Calculated properties

- As2 Au2 Cs3 Rb1 in Pm: MACE-MPA-0 (machine-learned potential) (remark: doubtful: it relaxed to a cell whose proportions differ from the given one's by over 8%) cell volume per atom 38.1 Å³ per atom
- Ba2 Ca2 Cl1 Sb1 Te2 in I4/mmm: mBEEF cell volume per atom 38.6 Å³ per atom